Simulation summary

1. ZnSiN2 in R3m, -1.5% biaxial strain in the (0001) plane: r2SCAN+D4 electron effective mass 0.27 m_e